Simulation summary

With PBEsol, we obtain for CaIr2Pb7 [I4/mmm] (remark: without LO-TO splitting) a maximum zone-center phonon frequency (no LO-TO splitting) of 151 1/cm.